TASK run on Si vacancy near the interface of SiO2 on the (1-100) face of 4H-SiC, 3.8 Å into the 4H-SiC from interface 2, at a site bonded to 4 C (remark: one site in one model; a metastable level in HSE06; the same calculation in HSE06 missed its lab check) finished: Fermi level above the 4H-SiC VBM at which charge states -1 and -2 have equal formation energy = 1.98 eV
PBEsol at r2SCAN's lattice run on hafnium(IV) silicate (HfSiO4) (I41/amd), pair made of silicon on the hafnium site and an oxygen-site vacancy, charge -2, C1 symmetry, atom: the defect's Si, with 3 O as neighbours finished: ω_E (stiffest axis, all other atoms clamped) = 284 1/cm